{"formula": "h-BN strained by (+0.5, +0.5)% with C substituting for B at (-1,-1), (0,0), (1,1) and for N at (-1,-1), (-2,-2), (0,0), O for N at (-1,0) and Be for B at (1,0)", "xc": "r²SCAN ΔSCF energy and orbital transition dipole, with a fixed refractive index", "radiative lifetime [ns]": 2.69}
{"formula": "OV⁰ in 3C-SiC with side C and back C at (+2, +2, −2)% strain", "xc": "ΔSCF r²SCAN with transition dipole from the orbitals", "radiative lifetime [ns]": 52.3}
{"formula": "negatively charged NV center in cubic SiC strained by (+1.45%, +1.45%, −1.1%)", "xc": "ΔSCF r²SCAN with transition dipole from the orbitals", "radiative lifetime [ns]": 75.5}